* reaction 1/2 [RhCl(CO)2]2(g) + 1/4 Si2H6(g) → Rh(s) + 1/2 SiCl2(g) + 2 CO(g) + 3/4 H2(g): r2SCAN+rVV10//rev-vdW-DF2 (remark: this method missed its lab check, putting depositions too far uphill) reaction energy without zero-point or thermal corrections 1.76 eV, ΔG_rxn (200 °C, each gas at 1 bar) -0.03 eV, ΔG_rxn (300 °C, each gas at 1 bar) -0.37 eV, ΔG_rxn (400 °C, each gas at 1 bar) -0.71 eV
* the reaction Mo((CH3)3CN)2Cl2(g) + 2/3 BH3(g) → Mo(s) + 2 CH3C(CH2)CH3(g) + 2/3 BCl3(g) + 2 H2(g) + N2(g): optB88-vdW//rev-vdW-DF2 (remark: this method missed its lab check, putting depositions too far uphill) reaction energy without zero-point or thermal corrections 1.49 eV, ΔG_rxn (200 °C, each gas at 1 bar) -1.69 eV, ΔG_rxn (300 °C, each gas at 1 bar) -2.25 eV, ΔG_rxn (400 °C, each gas at 1 bar) -2.81 eV
* reaction Ru(tmm)(CO)3(g) + 2 O3(g) → Ru(s) + 2 CO2(g) + 5 CO(g) + 3 H2(g), tmm: trimethylenemethane: rev-vdW-DF2 (remark: this method missed its lab check, putting depositions too far uphill) reaction energy without zero-point or thermal corrections -9.72 eV, ΔG_rxn (200 °C, each gas at 1 bar) -15.05 eV, ΔG_rxn (300 °C, each gas at 1 bar) -16.02 eV, ΔG_rxn (400 °C, each gas at 1 bar) -16.97 eV
* the reaction Co(Me-amd)2(g) + 2 SiH3CH3(g) → CoSi2(s) + 2 CH3NC(CH3)NCH2(g) + C2H4(g) + 5 H2(g), Me-amd: N,N'-dimethylacetamidinate: r2SCAN+rVV10//rev-vdW-DF2 (remark: this method missed its lab check, putting depositions too far uphill) reaction energy without zero-point or thermal corrections 2.47 eV, ΔG_rxn (200 °C, each gas at 1 bar) -0.86 eV, ΔG_rxn (300 °C, each gas at 1 bar) -1.42 eV, ΔG_rxn (400 °C, each gas at 1 bar) -1.99 eV
* reaction Ni(Me-amd)2(g) + 2 SiH3N(CH3)2(g) → NiSi2(s) + 2 CH3NC(CH3)NCH2(g) + 2 CH3NCH2(g) + 5 H2(g), Me-amd: N,N'-dimethylacetamidinate: rev-vdW-DF2 (remark: this method missed its lab check, putting depositions too far uphill) reaction energy without zero-point or thermal corrections 3.38 eV, ΔG_rxn (200 °C, each gas at 1 bar) -1.08 eV, ΔG_rxn (300 °C, each gas at 1 bar) -1.84 eV, ΔG_rxn (400 °C, each gas at 1 bar) -2.61 eV
* reaction Ru(EtCp)2(g) + 1/2 [AlH(CH3)2]3(g) → RuAl(s) + 1/2 Al(CH3)3(g) + 2 cyclo[C(CHCH3)CHCHCHCH](g) + H2(g) + 3/2 CH4(g): RPBE//rev-vdW-DF2 (remark: this method missed its lab check, putting depositions too far uphill) reaction energy without zero-point or thermal corrections 0.20 eV, ΔG_rxn (200 °C, each gas at 1 bar) -2.49 eV, ΔG_rxn (300 °C, each gas at 1 bar) -3.00 eV, ΔG_rxn (400 °C, each gas at 1 bar) -3.50 eV
* the reaction Ir(C2H4)2(acac)(g) + 3 NH3(g) → Ir(s) + 2 C2H4(g) + 3 HCN(g) + 2 CO(g) + 13/2 H2(g), acac: acetylacetonate: rev-vdW-DF2 (remark: this method missed its lab check, putting depositions too far uphill) reaction energy without zero-point or thermal corrections 9.33 eV, ΔG_rxn (200 °C, each gas at 1 bar) 1.24 eV, ΔG_rxn (300 °C, each gas at 1 bar) -0.08 eV, ΔG_rxn (400 °C, each gas at 1 bar) -1.42 eV
* reaction Pt(acac)2(g) + 1/3 Si3H8(g) → PtSi(s) + 2 CH3C(O)CHCCH2(g) + 1/3 H2(g) + 2 H2O(g), acac: acetylacetonate: optB88-vdW//rev-vdW-DF2 (remark: this method missed its lab check, putting depositions too far uphill) reaction energy without zero-point or thermal corrections 0.96 eV, ΔG_rxn (200 °C, each gas at 1 bar) -1.63 eV, ΔG_rxn (300 °C, each gas at 1 bar) -2.14 eV, ΔG_rxn (400 °C, each gas at 1 bar) -2.64 eV
* reaction 1/3 [CuCl]3(g) + 1/3 NH3(g) → Cu(s) + 1/6 N2(g) + HCl(g): optB88-vdW//rev-vdW-DF2 (remark: this method missed its lab check, putting depositions too far uphill) reaction energy without zero-point or thermal corrections 0.08 eV, ΔG_rxn (200 °C, each gas at 1 bar) -0.26 eV, ΔG_rxn (300 °C, each gas at 1 bar) -0.31 eV, ΔG_rxn (400 °C, each gas at 1 bar) -0.37 eV
* reaction 2 RuCl2(CO)3(g) + 13/3 SiH3N(CH3)2(g) → Ru2Si3(s) + 4/3 SiHCl3(g) + 13/3 CH3NCH2(g) + 6 CO(g) + 8 H2(g): rev-vdW-DF2 (remark: this method missed its lab check, putting depositions too far uphill) reaction energy without zero-point or thermal corrections 4.06 eV, ΔG_rxn (200 °C, each gas at 1 bar) -5.26 eV, ΔG_rxn (300 °C, each gas at 1 bar) -6.93 eV, ΔG_rxn (400 °C, each gas at 1 bar) -8.60 eV
* reaction Ir(acac)3(g) + Al(CH3)3(g) → IrAl(s) + 6 C2H4(g) + 6 CO(g) + 3 H2(g), acac: acetylacetonate: optB88-vdW//rev-vdW-DF2 (remark: this method missed its lab check, putting depositions too far uphill) reaction energy without zero-point or thermal corrections 9.28 eV, ΔG_rxn (200 °C, each gas at 1 bar) -1.24 eV, ΔG_rxn (300 °C, each gas at 1 bar) -3.15 eV, ΔG_rxn (400 °C, each gas at 1 bar) -5.04 eV
* reaction TiCl4(g) + 7/3 Al(CH3)3(g) + 7/2 H2(g) → TiAl(s) + 4/3 AlCl3(g) + 7 CH4(g): rev-vdW-DF2 (remark: this method missed its lab check, putting depositions too far uphill) reaction energy without zero-point or thermal corrections -4.72 eV, ΔG_rxn (200 °C, each gas at 1 bar) -4.39 eV, ΔG_rxn (300 °C, each gas at 1 bar) -4.44 eV, ΔG_rxn (400 °C, each gas at 1 bar) -4.46 eV
* reaction MoCl5(g) + 2 SiHCl3(g) + 9/2 H2(g) → MoSi2(s) + 11 HCl(g): RPBE//rev-vdW-DF2 (remark: this method missed its lab check, putting depositions too far uphill) reaction energy without zero-point or thermal corrections 3.37 eV, ΔG_rxn (200 °C, each gas at 1 bar) 1.08 eV, ΔG_rxn (300 °C, each gas at 1 bar) 0.61 eV, ΔG_rxn (400 °C, each gas at 1 bar) 0.14 eV
* reaction Ta(N(CH3)2)5(g) + 2 SiH4(g) → TaSi2(s) + 5 HCN(g) + 9 H2(g) + 5 CH3(g): optB88-vdW//rev-vdW-DF2 (remark: this method missed its lab check, putting depositions too far uphill) reaction energy without zero-point or thermal corrections 18.13 eV, ΔG_rxn (200 °C, each gas at 1 bar) 4.85 eV, ΔG_rxn (300 °C, each gas at 1 bar) 2.56 eV, ΔG_rxn (400 °C, each gas at 1 bar) 0.24 eV
* reaction 2 Ni(iPr-dad)2(g) + SiHCl3(g) → Ni2Si(s) + 4 CH3CHCH2(g) + 4 CH3CN(g) + 4 C2H4(g) + 4 HCN(g) + 3 H2(g) + 3 HCl(g), iPr-dad: 1,4-diisopropyl-1,4-diazabutadiene: RPBE//rev-vdW-DF2 (remark: this method missed its lab check, putting depositions too far uphill) reaction energy without zero-point or thermal corrections 10.20 eV, ΔG_rxn (200 °C, each gas at 1 bar) -6.88 eV, ΔG_rxn (300 °C, each gas at 1 bar) -9.98 eV, ΔG_rxn (400 °C, each gas at 1 bar) -13.08 eV
* the reaction ScCp2Cl(g) + 2 [Al(N(CH3)2)3]2(g) → Al3Sc(s) + AlCl(g) + 12 CH3NCH2(g) + 5 C2H2(g) + 6 H2(g): RPBE//rev-vdW-DF2 (remark: this method missed its lab check, putting depositions too far uphill) reaction energy without zero-point or thermal corrections 27.82 eV, ΔG_rxn (200 °C, each gas at 1 bar) 9.11 eV, ΔG_rxn (300 °C, each gas at 1 bar) 5.80 eV, ΔG_rxn (400 °C, each gas at 1 bar) 2.46 eV
* reaction 3 Ir(acac)(CO)2(g) + 5/2 Si2H6(g) → Ir3Si5(s) + 3 CH3C(O)CHCCH2(g) + 3/2 CO2(g) + 9/2 CO(g) + 15/2 H2(g) + 3/2 H2O(g), acac: acetylacetonate: RPBE//rev-vdW-DF2 (remark: this method missed its lab check, putting depositions too far uphill) reaction energy without zero-point or thermal corrections 2.29 eV, ΔG_rxn (200 °C, each gas at 1 bar) -6.42 eV, ΔG_rxn (300 °C, each gas at 1 bar) -8.05 eV, ΔG_rxn (400 °C, each gas at 1 bar) -9.67 eV
* the reaction Nb(N(CH3)2)5(g) + 4 SiH3Cl(g) → NbSi2(s) + 5 CH3NCH2(g) + 2 SiCl2(g) + 17/2 H2(g): rev-vdW-DF2 (remark: this method missed its lab check, putting depositions too far uphill) reaction energy without zero-point or thermal corrections 7.15 eV, ΔG_rxn (200 °C, each gas at 1 bar) -0.87 eV, ΔG_rxn (300 °C, each gas at 1 bar) -2.30 eV, ΔG_rxn (400 °C, each gas at 1 bar) -3.75 eV
* reaction 2 TiSi(s) + SiH2I2(g) → 3/2 TiSi2(s) + 1/2 TiI4(g) + H2(g): rev-vdW-DF2 (remark: this method missed its lab check, putting depositions too far uphill) reaction energy without zero-point or thermal corrections -0.52 eV, ΔG_rxn (200 °C, each gas at 1 bar) -0.76 eV, ΔG_rxn (300 °C, each gas at 1 bar) -0.81 eV, ΔG_rxn (400 °C, each gas at 1 bar) -0.85 eV
* reaction 17/4 IrSi(s) + Ir(Me-amd)(CO)2(g) → 7/4 Ir3Si(s) + 1/2 Si3N4(s) + SiO2(s) + 15/4 C(s) + 9/4 CH4(g), Me-amd: N,N'-dimethylacetamidinate: optB88-vdW//rev-vdW-DF2 (remark: this method missed its lab check, putting depositions too far uphill) reaction energy without zero-point or thermal corrections -9.03 eV, ΔG_rxn (200 °C, each gas at 1 bar) -8.93 eV, ΔG_rxn (300 °C, each gas at 1 bar) -8.88 eV, ΔG_rxn (400 °C, each gas at 1 bar) -8.83 eV
* the reaction 4 CoSi(s) + [CoCl2]2(g) → 3 Co2Si(s) + SiCl4(g): r2SCAN+rVV10//rev-vdW-DF2 (remark: this method missed its lab check, putting depositions too far uphill) reaction energy without zero-point or thermal corrections -2.62 eV, ΔG_rxn (200 °C, each gas at 1 bar) -2.24 eV, ΔG_rxn (300 °C, each gas at 1 bar) -2.16 eV, ΔG_rxn (400 °C, each gas at 1 bar) -2.09 eV
* reaction 3 Rh(acac)(CO)2(g) + 4 SiH3CH3(g) → Rh3Si4(s) + 3 CH3CCH(g) + 3 CH2CO(g) + 9 CO(g) + 12 H2(g) + CH3(g), acac: acetylacetonate: r2SCAN+rVV10//rev-vdW-DF2 (remark: this method missed its lab check, putting depositions too far uphill) reaction energy without zero-point or thermal corrections 18.92 eV, ΔG_rxn (200 °C, each gas at 1 bar) 2.70 eV, ΔG_rxn (300 °C, each gas at 1 bar) -0.15 eV, ΔG_rxn (400 °C, each gas at 1 bar) -3.01 eV
* the reaction Al(CH3CH(CH2)CH3)3(g) + 1/2 [NiCl2]2(g) → Ni(s) + Al(CH3CH(CH2)CH3)Cl2(g) + 2 CH3C(CH2)CH3(g) + H2(g): RPBE//rev-vdW-DF2 (remark: this method missed its lab check, putting depositions too far uphill) reaction energy without zero-point or thermal corrections -1.87 eV, ΔG_rxn (200 °C, each gas at 1 bar) -3.82 eV, ΔG_rxn (300 °C, each gas at 1 bar) -4.17 eV, ΔG_rxn (400 °C, each gas at 1 bar) -4.52 eV
* reaction TiBr4(g) + 13/3 Al(CH3)3(g) + 13/2 H2(g) → Al3Ti(s) + 4/3 AlBr3(g) + 13 CH4(g): rev-vdW-DF2 (remark: this method missed its lab check, putting depositions too far uphill) reaction energy without zero-point or thermal corrections -9.42 eV, ΔG_rxn (200 °C, each gas at 1 bar) -8.54 eV, ΔG_rxn (300 °C, each gas at 1 bar) -8.58 eV, ΔG_rxn (400 °C, each gas at 1 bar) -8.58 eV